Computed values

1. Y2CrN [R-3m, No. 166]: rSCAN magnetic moment 0.8 μB/atom
2. TaMoS3Te [P3m1], -1% biaxial strain in the (0001) plane: r²SCAN+D3(BJ) (remark: doubtful: two programs disagree under rVV10) magnetic moment 0.1 μB/atom
3. Mn3AgAs [P-4m2]: GGA-PBEsol magnetic moment 0.0 μB/atom
4. Sc3Co2Pd [P4/mmm, No. 123]: HSE magnetic moment 0.1 μB/atom